First-principles data

Task: estimate the ωB97M-V without VV10//ωB97X-D3(BJ) result for gaseous InMe2(NHMe) (name: dimethyl(methylamido)indium) (remark: not checked against measurements).
Answer: mean electronic polarisability at zero frequency 12.9 Å^3

Q: What does r2SCAN give for an O atom (bonded to 1 In and 2 Ga; 2.55 Å from the defect) at an O vacancy (charge 0; the missing O was bonded to 2 Ga and 2 Zn; nearest metals Ga at 1.2 Å, Zn at 1.8 Å, Zn at 1.9 Å, Ga at 2.6 Å and Ga at 2.9 Å) in low-density amorphous structure of InGaZnO4 at 5.53 grams per cubic centimetre (remark: such values missed their lab check; a learned potential made the glass)?
A: The nuclear quadrupole coupling constant C_Q of ¹⁷O is 5.02 MHz and the EFG asymmetry parameter η is 0.34.

Task: estimate the r²SCAN molecular dynamics result for one impact of a neutral 15 eV Ar atom on amorphous SiO2 with a free OH surface concentration of 1.4 × 10¹⁴ cm⁻² (incident along the normal, aimed at a point 0.1 Å from the highest Si atom, on a line that passes 1.28 Å from O at the top and 1.96 Å from H 0.1 Å above the top, slab at 0 K) (remark: one trajectory, not a mean; a learned potential made the glass).
Answer: final E_k(remaining atoms) at t = 181 fs 4.72 eV, final ΔE_pot (t = 181 fs) 6.55 eV and energy dissipated by the damping representing the surrounding solid by the end of the 181 fs run 1.41 eV

Q: What does ωB97M-V//r²SCAN+rVV10 give for the reaction NH3(g) + CH3* → NH2* + CH4(g) (exchange with a surface group; the molecule's H atom bonds to the surface group's C atom, and the rest of the molecule stays on the surface) at a surface In atom on H/InN(0001), with the reaction site excluded from the H coverage (3/4 ML H, with an H-terminated In neighbour, 1.30 nm² supercell) (remark: not checked against measurements)?
A: The activation barrier relative to the adsorbed state is 1.60 eV, the transition state energy with respect to the isolated reactants is -0.08 eV and the reverse activation barrier measured from the adsorbed final state is 1.13 eV.

Task: estimate the ωB97X-D3(BJ) result for WOCl4 + SiF2 → WO(SiClF2)Cl3 (insertion, gas phase).
Answer: q(W) (Hirshfeld, product) 0.58 e and q(Si) (Hirshfeld, product) 0.35 e

Task: estimate the optB88-vdW//rev-vdW-DF2 result for an adlayer of CH on Ru(10-15) (1.35 nm² cell).
Answer: mean reaction energy per adsorbate for forming the adlayer from CH4(g) and H2(g), at 13.3 nm⁻² 0.98 eV and mean reaction energy per adsorbate for forming the adlayer from CH4(g) and H2(g), at 14.8 nm⁻² 1.14 eV

Task: estimate the r²SCAN molecular dynamics result for a recoiling Al atom in AlN [P63mc] (wurtzite structure, bonded to 4 N, 192-atom cell at 0 K, kicked along [0.91 -0.22 -0.69 -1], 48° from pointing at a bonded neighbour, on a line that passes 0.9 Å from the N atom 4.3 Å ahead, one trajectory after a recoil of 42.8 eV).
Answer: distance between the recoiling atom and its original site 35.96 fs into the recoil 3.70 Å, distance between the recoiling atom and its original site 55.82 fs into the recoil 3.97 Å, distance between the recoiling atom and its original site 81.74 fs into the recoil 4.27 Å, distance between the recoiling atom and its original site 121.57 fs into the recoil 4.60 Å, distance between the recoiling atom and its original site 182.83 fs into the recoil 4.22 Å and distance between the recoiling atom and its original site 270.62 fs into the recoil 4.41 Å

Q: What does LAK on r²SCAN geometries give for an In atom (bonded to 6 O; 2.63 Å from the defect) at interstitial H (charge -1; as a hydroxyl; nearest metals Ga at 2.6 Å, In at 2.6 Å, Ga at 2.6 Å, In at 2.7 Å and Ga at 3.1 Å) in amorphous 2:2:1 indium-gallium-zinc oxide (remark: such values missed their lab check, which had only other elements; a learned potential made the glass; it may ionize in a larger cell; metals trap two of the electrons, and in HSE06 such forms are almost never as stable as charge +1)?
A: The C_Q (e²qQ/h) of ¹¹⁵In is -212 MHz.

Task: estimate the r²SCAN+rVV10 result for a cluster of 2 Pd atoms on a WSe2 monolayer (lowest-energy isomer identified, without surface reaction) (remark: this method missed its lab check).
Answer: E_b/n relative to isolated adatoms (positive = attractive) 0.07 eV, energy to remove one atom from the cluster as an isolated adatom 0.14 eV and cohesive energy per atom of the adsorbed cluster, including its bonding to the surface, vs. free atoms (positive = bound) 2.32 eV

Q: What does r2SCAN give for Ba3Hg10In intermetallic [Immm] (r²SCAN geometry, a < b < c setting)?
A: The specific Sharvin conductance, (001) plane is 0.270 ×10¹⁵ S/m², the specific Sharvin conductance, (100) plane is 0.288 ×10¹⁵ S/m², the specific Sharvin conductance, (010) plane is 0.221 ×10¹⁵ S/m², the specific Sharvin conductance, (110) plane is 0.280 ×10¹⁵ S/m², the specific Sharvin conductance, (101) plane is 0.292 ×10¹⁵ S/m² and the specific Sharvin conductance, (011) plane is 0.241 ×10¹⁵ S/m².

Task: estimate the ωB97X-D3(BJ) result for gaseous SnF4(OMe2) (name: (dimethyl ether)tetrafluorotin).
Answer: zero-point vibrational energy 2.490 eV

Task: estimate the r²SCAN+rVV10//rev-vdW-DF2 result for the loss of one H atom from adsorbed CH2CNHC to the Co(0001) surface, leaving CH2CNC* and H* (remark: not checked against measurements).
Answer: energy change of the surface reaction, each species adsorbed on its own 0.00 eV

Task: estimate the HSE06 on HSE06+D3(BJ) geometries result for an O atom (bonded to 3 Hf at 2.03 to 2.26 Å; 4.9 Å into the amorphous HfO2 from the interface) in a stack of monolayer WSe2 capped with amorphous HfO2 (remark: one small model of the interface).
Answer: q_O (IAO, ground state) -0.78 e

Task: estimate the r²SCAN+rVV10 result for the reaction Si4H10(g) → Si2H5* + Si2H5* (dissociative adsorption) at two bonded surface atoms (bare Si and bare Si) on H-covered Si(110) surface, apart from the reacting sites (lateral cell area of 1.25 nm²) (remark: crowded by its periodic images).
Answer: ZPE correction to the activation barrier, relative to the adsorbed state -0.05 eV and ZPE(TS) − ZPE(separated reactants) -0.06 eV

Q: What does DLPNO-CCSD(T)/CBS//B3LYP-D4 plus ωB97M-V/SMD solvation give for the aqueous cleavage of the Si-O bond of Si(OH)3-OCH3 (a cluster model of deposited SiO2) by water (in neat water with 3 additional explicit waters, associative route) (remark: this method missed its lab check)?
A: The Gibbs free energy of the reactant complex relative to the separated reactants at 25 °C is 11.4 kJ mol⁻¹, the G_rel of the 1st TS (forming Si–O bond, 25 °C, zero at separated reactants) is 59.1 kJ mol⁻¹, the G(first intermediate, adduct) − G(separated reactants) at 25 °C is 58.9 kJ mol⁻¹, the ΔG(TS2, 3 H transfers) vs. separated reactants at 25 °C is 96.4 kJ mol⁻¹, the Gibbs free energy change from the separated reactants to the second intermediate, an adduct, at 25 °C is 55.3 kJ mol⁻¹ and the free energy at 25 °C of the third activated complex (cleavage of the Si-O bond) with the separated reactants taken as zero is 58.1 kJ mol⁻¹.

Q: What does r²SCAN+rVV10 give for the reaction [C4H10O3P]* + MoO2Cl2 → Cl* + [C4H10O3P]MoO2Cl* at a full inhibitor layer of butylphosphonic acid (bound by BuPO3H2 → PC4H10O3* + ½ H2; 5.4 per nm²), less one molecule per cell, on bare Cu(111) (1.48 nm² cell) (remark: not checked against measurements; the reference layer relaxed to a lower form)?
A: The ΔE_rxn (separated reactants → adsorbed products) is -1.01 eV.